## diamond (C), Al on a lattice site next to a C interstitial (Al<sub>C</sub>–C<sub>i</sub>), charge -2, spin 1/2, about Cs symmetry, nucleus: C with 3 C at 1.32 to 1.40 Å, part of the defect and with the most spin
DD-PBE0 on HSE06 geometries results
¹³C Fermi contact term a: 71.1 MHz
b(¹³C) (where A∥ = a + 2b): 76.7 MHz
Voronoi spin population of the atom: 0.643 electrons

## 3C-CSi (#216), substitutional Cu on the Si site (CuSi), 3C polytype, charge 0, spin 3/2, about Td symmetry, nucleus: C with 3 Si at 1.86 Å and 1 Cu at 2.01 Å, 2.01 Å from the atom with the most spin, mean of 4 alike
PBEsol on HSE06 geometries results
¹³C Fermi contact term a: 12.7 MHz
b(¹³C) (where A∥ = a + 2b): 9.23 MHz
Voronoi spin population of the atom: 0.347 electrons